First-principles data

| Compound | Symmetry | Case | Method | Vacuum work function [eV] |
|---|---|---|---|---|
| LaY4Se5(11-20) slab | R-3m | 8.1 Å film | r²SCAN+D3(BJ) | 2.7 |
| MgZr2In | I4/mmm | (100) surface, 8.7 Å film | r2SCAN meta-GGA | 3.8 |
| TiIrGe(001) slab | Pnma | 7.3 Å film | r2SCAN meta-GGA | 4.2 |
| Pt2CuAl(100) slab | I4/mmm | 9.9 Å film | r²SCAN+SOC | 4.9 |
| ZrPt4Pd(010) slab | Cmcm | 17.8 Å film | TASK | 4.3 |
| MgScZr | - | (100) film, about 8 Å thick, with Cd for the outermost Mg | r2SCAN meta-GGA | 3.3 |
| LaPd5Al2(100) slab | I4/mmm | 4.2 Å film | DFT (PBEsol) | 3.9 |
| BaFeCoP2 | I-4m2 | (100) surface, 5.6 Å film | DFT (PBEsol) | 3.8 |
| Ni4ZnAl3 | P4/mmm | (110) surface, 6.1 Å film | DFT (PBEsol) | 4.8 |
| BaZn2Al(11-20) slab | R3m | 8.7 Å film | r²SCAN+D4 | 2.8 |
| Ba3Zn4Ge2(010) slab | C2/m | 8.8 Å film | DFT (PBEsol) | 2.8 |
| VRh | - | (001) film, about 13 Å thick (on the ordered crystal's own axes), with Ir for the outermost Rh | DFT (PBEsol) | 5.0 |